formula  symmetry  theory  result
Sn₃Sb₂Te₂  R3̄m, No. 166  vdW-DF3-opt2  formation energy -0.1 eV/atom
Cu₂Co₂Ti₃Sb₄  R3m, No. 160  r²SCAN  volume 19 Å³/atom
Rh₄LaCa₃  R3̄m, No. 166  MS2  magnetic moment 0.0 μB/atom
Ga₃Ni₃Si₄  Im3̄m, No. 229  r²SCAN  volume 14 Å³/atom
BAsO₃  P2₁3, No. 198  r²SCAN, of the electrons alone, at long wavelengths  birefringence 0.000; refractive index 1.453
PtLu₂O₂  P3̄m1, No. 164  r²SCAN+rVV10  volume 16 Å³/atom
AlRu₂Si  Fm3̄m, No. 225  r²SCAN  bulk modulus 259 GPa
AlZnAsSe  R3m, No. 160  HSE  complexity factor of the holes in HSE06 1.1; hole mass in HSE06, in the lightest direction 0.37 mₑ; hole mass in HSE06, in the heaviest direction 1.50 mₑ; least vertical distance from the holes' band to the next, near its edge, in HSE06 0.08 eV; assured complexity factor of the holes in HSE06 1.1; assured density-of-states mass of the holes in HSE06 0.52 mₑ
Re₃W₆Ti  R3̄m, No. 166  r²SCAN  shear modulus 163 GPa; Young's modulus 418 GPa
Nb₂TiCaBa₄O₁₂  Fd3̄m, No. 227  r²SCAN  formation energy -3.3 eV/atom
ZnHgTe₂  I4̄2d, No. 122  HSE06+D3  magnetic moment 0.0 μB/atom
Cu₃TlS₂  P3̄m1, No. 164  r²SCAN  magnetic moment 0.0 μB/atom
NbNaO₃ (phase Q)  -  r²SCAN  electronic permittivity 4.91; lowest optical vibration at Γ 62 cm⁻¹; highest vibration at Γ, with the longitudinal shift 917 cm⁻¹; mean frequency of the polar vibrations 76 cm⁻¹
Gd2MnIrB4  P21/m  r²SCAN+rVV10  formation energy -0.6 eV/atom
Bi₂OF₄  P2₁/m, No. 11  HSE  calculated band gap 4.7 eV
Ho₂O₆S  C2/c, No. 15  r²SCAN  bulk modulus 140 GPa